[PET-OMAD-S (machine-learned potential)] rubidium lithium mercury selenide RbLiHgSe2 [I-4m2]: formation energy = -0.89 eV/atom
[HSE06 hybrid DFT] V-Co-Al compound VCo3Al2 [P4/mmm]: formation energy = -0.42 eV/atom